According to DFT-PBEsol, the band of the O-H stretch of weakly hydrogen-bonded OH bonded to Si (the lower in wavenumber of 2 such; 4 modes per cell) at the reacting site after the step O-MoOCl3* + NH3 → O-MoOCl2(NH2)* + HCl (earlier: MoOCl4 binds at O-H and loses Cl as HCl) on α-cristobalite SiO2(101) with a single-silanol density of 4.9 nm⁻² (1.6 nm² cell) (remark: such values missed their lab check in r2SCAN+rVV10; the product may have lower forms) has an intensity-weighted mean harmonic frequency of 3495 cm⁻¹.